* Hg$_3$Se$_2$Te [P6$_3$mc]: Stillinger-Weber (force field) lowest optical phonon at the zone centre (negative if imaginary) 19.92 cm⁻¹
* strontium carbide-I, +3% uniaxial strain along [110]: PBEsol+D4 lowest optical phonon at the zone centre (negative if imaginary) 153.7 cm⁻¹
* platinum diselenide (PtSe$_2$), freestanding sheet: r²SCAN lowest optical phonon at the zone centre (negative if imaginary) 177.9 cm⁻¹
* Hg3SSeTe [P3m1, No. 156]: Stillinger-Weber (force field) lowest optical phonon at the zone centre (negative if imaginary) 35.44 cm⁻¹
* ordered Ga$_{0.5}$Al$_{0.5}$P [R3m]: GFN1-xTB (tight binding) lowest optical phonon at the zone centre (negative if imaginary) 82.52 cm⁻¹
* Cu$_2$Mn$_2$AsSb [P4mm]: PET-OMat-S (machine-learned potential) (remark: not the ground state) lowest optical phonon at the zone centre (negative if imaginary) 93.40 cm⁻¹
* wurtzite cadmium selenide [P6$_3$mc], +1% uniaxial strain along [0001]: GGA-PBE lowest optical phonon at the zone centre (negative if imaginary) 31.51 cm⁻¹
* NiCuAl$_2$ [Cm]: GGA-PBE lowest optical phonon at the zone centre (negative if imaginary) 124.0 cm⁻¹
* GaAlBi2 [P3m1], -1.6% uniaxial strain along [0001]: GGA-PBEsol lowest optical phonon at the zone centre (negative if imaginary) 22.83 cm⁻¹
* Ga2PSb [P-4m2]: GGA-PBEsol lowest optical phonon at the zone centre (negative if imaginary) 66.79 cm⁻¹
* lead selenide (PbSe), freestanding sheet, -1% uniaxial strain in its plane, at right angles to a shortest lattice vector: GFN1-xTB (tight binding) lowest optical phonon at the zone centre (negative if imaginary) 42.69 cm⁻¹
* rocksalt silver chloride [Fm$\bar{3}$m], +0.8% biaxial strain in the (111) plane: GGA-PBE lowest optical phonon at the zone centre (negative if imaginary) 87.20 cm⁻¹